Compound & Symmetry & System & Method & Remark & Defect formation energy [eV] \\
\hline
Fe$_4$CoNi$_3$B$_4$ & #38 & neutral H interstitial defect (H$_\text{i}$), 36-atom cell, from the pure elements & HSE06 & doubtful: it includes the strain energy of another functional's geometry & 0.53 \\
Co2PtCu4Al3 & P3m1 & neutral Co vacancy (11-fold site), 30-atom cell, from the pure elements & MACE-MPA-0 (machine-learned potential) & - & -0.14 \\
MgPd3P & P-1 & neutral Pd-on-P antisite, 30-atom cell, from the pure elements & r2SCAN & - & 1.83 \\
LiAgGa2S4 & I-4 & neutral Ag vacancy, 32-atom cell, from the pure elements & PBEsol & - & 1.47 \\
Zn7Al & Fm-3m & neutral Al-on-Zn antisite (next to 2 Al and 10 Zn), 32-atom cell, Al-rich & HSE06 & doubtful: it includes the strain energy of another functional's geometry & 0.10 \\
YRhAu2 & I-4m2 & neutral Rh-on-Au antisite (site 2 of 2), 32-atom cell, from the pure elements & HSE06 & doubtful: it includes the strain energy of another functional's geometry & 0.66 \\
Nb3V2CN4 & P3m1 & neutral N vacancy (site 2 of 4), 40-atom cell, from the pure elements & PBEsol & - & 4.04 \\
InAlBSb3 & Imm2 & neutral Sb-on-Al antisite, 30-atom cell, from the pure elements & OFR2 & doubtful: it includes the strain energy of another functional's geometry & 1.89 \\
ordered In$_{0.2}$Al$_{0.8}$As$_{0.8}$Sb$_{0.2}$ & #160 & neutral Cu interstitial defect (Cu$_\text{i}$), 40-atom cell, from the pure elements & r2SCAN & - & 1.84 \\
Sc4AgCu2Al & R-3m & neutral Al vacancy, 32-atom cell, from the pure elements & r2SCAN & - & 1.78 \\
Cr$_8$Ru & #139 & neutral C interstitial defect (C$_\text{i}$), 27-atom cell, Ru-rich & AM05 & doubtful: it includes the strain energy of another functional's geometry & 1.28 \\
ZrRh3Zn2 & P-3m1 & neutral Zn-on-Zr antisite, 36-atom cell, from the pure elements & vdW-DF3-opt1 & doubtful: it includes the strain energy of another functional's geometry & 1.51 \\
Ga$_5$AlN$_6$ & #21 & neutral N-site vacancy (V$_\text{N}$) (next to 4 Ga), 24-atom cell, from the pure elements & HSE06 & doubtful: it includes the strain energy of another functional's geometry & 3.98 \\
V$_2$OF$_4$ & #2 & neutral O-site vacancy (v$_\text{O}$), 28-atom cell, from the pure elements & PBEsol & doubtful: it relaxed to a cell whose proportions differ from the given one's by over 8% & 5.58 \\
HfAuAl & #216 & neutral Hf self-interstitial (Hf$_\text{i}$), 48-atom cell, from the pure elements & MS1 & doubtful: it includes the strain energy of another functional's geometry & 1.86 \\
La$_2$Pt$_3$Al$_4$Sn & #115 & neutral Al-site vacancy (V$_\text{Al}$) (site 3 of 3), 30-atom cell, from the pure elements & HSE06 & doubtful: it includes the strain energy of another functional's geometry & 1.28 \\
Mg$_2$Ir$_5$B$_2$As & #127 & neutral Mg-on-Ir antisite defect (Mg$_\text{Ir}$) (14-fold site), 40-atom cell, from the pure elements & HSE06 & doubtful: it includes the strain energy of another functional's geometry & 1.20 \\
ordered In$_{0.75}$Ga$_{0.125}$Al$_{0.125}$N & #8 & neutral In-site vacancy (V$_\text{In}$) (site 6 of 6), 32-atom cell, from the pure elements & vdW-DF2 & doubtful: it includes the strain energy of another functional's geometry & 5.06 \\
Ti$_6$Ir$_5$ & #65 & neutral Ir self-interstitial (Ir$_\text{i}$), 33-atom cell, Ir-rich & HSE06 & doubtful: it includes the strain energy of another functional's geometry & -2.45 \\
YAg$_6$Al$_4$ & #187 & neutral Al-site vacancy (V$_\text{Al}$) (10-fold site), 33-atom cell, from the pure elements & PBEsol & doubtful & 1.38 \\
MgHfTi2C & P4/mmm & neutral Ti vacancy, 30-atom cell, from the pure elements & r2SCAN-L & doubtful: it includes the strain energy of another functional's geometry & 3.30 \\
FeSi-type TcSi & - & neutral Si-on-Tc antisite defect (Si$_\text{Tc}$), 32-atom cell, Tc-rich & OFR2 & doubtful: it includes the strain energy of another functional's geometry & 2.66 \\
In$_6$AlP$_6$Sb & #160 & neutral In-site vacancy (V$_\text{In}$) (site 3 of 6), 42-atom cell, from the pure elements & LDA & doubtful: it includes the strain energy of another functional's geometry & 1.40 \\
HfNiAl5 & P4/mmm & neutral Ni interstitial, 28-atom cell, from the pure elements & vdW-DF2 & doubtful: it includes the strain energy of another functional's geometry & -0.13 \\